Ga3AlN4 (space group P3m1), +1% biaxial strain in the (10-10) plane; BLYP+D3; direction-averaged hole mass m_h (harmonic mean) 0.509 m_0